PBEsol on rescaled r²SCAN geometries run on PtAl2 [Fm-3m], free-standing 1.08 nm thick (100) film, 7 atomic layers, both faces Al-terminated finished: Fermi-level DOS per atom = 0.510 states/(eV atom)